We ran the RPA on formation and cohesion (on r2SCAN's orbitals) on strontium manganese phosphide (SrMn2P2) in I4/mmm and found that its RPA atomization energy per atom is 3.55 eV atom⁻¹. When tantalum vanadium beryllium carbide (TaV2Be16C10) in P4/mmm is calculated with r2SCAN meta-GGA, the mass density is 4.24 g/cm³, the cohesive energy is 5.57 eV atom⁻¹ and the DOS(E_F) is 0.082 per eV per atom. We ran r2SCAN meta-GGA on a (311)-oriented intermetallic OsCu2Zn3 surface in Cmmm and found that its work function Φ is 4.84 eV. We ran r2SCAN meta-GGA on TaMn2B4 in Immm and found that its mass density is 8.99 g/cm³, its energy relative to the most stable decomposition products is -13 meV/atom, its cohesive energy is 6.20 eV atom⁻¹ and its DOS(E_F) is 0.24 per eV per atom. We ran HSE06 hybrid DFT on AlBBeO4 in Pnma and found that its calculated energy band gap is 9.32 eV. When AuNbSbTe4 in Cmcm is calculated with r2SCAN+rVV10, the E_form is -0.22 eV atom⁻¹. We ran r2SCAN+U on FLi2O2V in Cmcm and found that its shear modulus of elasticity is 89 GPa and its Young's modulus E is 208 GPa. We ran r2SCAN meta-GGA on GeS4V2 in P2_1/m and found that its largest local moment is 2.26 Bohr magnetons, its μ_0M is 0.00 T and its lowest energy among non-FM spin configurations, referenced to FM is -102.5 meV per magnetic atom. We ran r2SCAN meta-GGA on gadolinium oxide (GdO2) in C2/m and found that its E_form is -3.12 eV atom⁻¹. When intermetallic VRu3 in Pm-3m is calculated with r2SCAN meta-GGA, the shear modulus of elasticity is 147 GPa and the Young's modulus E is 380 GPa. When Br2Mn2S in I-4m2 is calculated with r2SCAN+rVV10, the mass density is 3.80 g/cm³ and the cohesive energy is 3.72 eV atom⁻¹. When CdCr2S3Se in Imm2 is calculated with HSE06 hybrid DFT, the E_form is -0.96 eV atom⁻¹.